Task: estimate the r²SCAN result for a Zn atom (bonded to 4 O; 3.67 Å from the defect) at interstitial H (charge -1; as H on metal; nearest metals Ga at 1.6 Å, Ga at 2.0 Å, Ga at 2.8 Å, Zn at 3.3 Å and In at 3.4 Å) in amorphous InGaZnO4 of low density (4.75 g/cm³) (remark: such values missed their lab check; a learned potential made the glass; usually not the lowest form at this charge).
Answer: electric quadrupole interaction constant C_Q(⁶⁷Zn) 31.5 MHz and asymmetry parameter η of the electric field gradient tensor 0.64